[DFT (PBEsol)] c-boron arsenide, Ti_B center, neutral, 1 unpaired electron, Ti relaxed off the site, like an interstitial beside a vacancy (remark: its small supercell probably lowers the symmetry; rough, as its electronic state depends on the k-points): 4th shortest Ti···As contact distance among As atoms adjacent to Ti or to its initial position = 2.54 Å, 5th shortest Ti···As contact distance among As atoms adjacent to Ti or to its initial position = 2.57 Å, 6th shortest Ti···As contact distance among As atoms adjacent to Ti or to its initial position = 2.58 Å, 7th shortest Ti···As contact distance among As atoms adjacent to Ti or to its initial position = 3.98 Å